Simulation summary

When the gas-phase dissociative ionization e⁻ + ZnCpCl → ZnCl + Cp⁺ + 2 e⁻ is calculated with ωB97M-V//ωB97X-D3(BJ) (remark: not checked against measurements), the thermodynamic energy threshold E_thr at 0 K is 11.24 eV.